First-principles data

| Crystal | Symmetry | Theory | Remark | Result |
|---|---|---|---|---|
| hexagonal LiSrAs | P63/mmc | AM05 | - | reciprocal of the direction-averaged inverse hole effective mass 0.267 m₀ |
| monoclinic Al7GaP3As4Sb | Pm | GGA-PBEsol | - | reciprocal of the direction-averaged inverse hole effective mass 0.270 m₀; polycrystalline shear modulus in the Voigt-Reuss-Hill approximation 40.33 GPa; Young's modulus (Voigt–Reuss–Hill average) 102.3 GPa; ω_max(Γ) of the simulation cell 425.9 cm⁻¹; formation energy referenced to the Pm phases of Ga8P3As4Sb and Al8P3As4Sb 1.848 meV atom⁻¹; Poisson's ratio (Hill) 0.269 |
| monoclinic Zn2PbSeS3 | Cm | r2SCAN+SOC | - | reciprocal of the direction-averaged inverse hole effective mass 0.296 m₀ |
| monoclinic PbZn3Hg2S5Se | Cm | r²SCAN | doubtful | reciprocal of the direction-averaged inverse hole effective mass 0.659 m₀ |
| cubic ScPdP | F-43m | MS2 | - | reciprocal of the direction-averaged inverse hole effective mass 0.223 m₀ |
| orthorhombic CsRb2MgBr5 | Immm | r²SCAN | doubtful | reciprocal of the direction-averaged inverse hole effective mass 2.233 m₀ |
| rhombohedral CsK2Ag3Sb2 | R-3m | LDA | doubtful | reciprocal of the direction-averaged inverse hole effective mass 0.503 m₀ |
| orthorhombic ZnAl2O4 | Cmcm | PBEsol+D3 | - | reciprocal of the direction-averaged inverse hole effective mass 1.436 m₀ |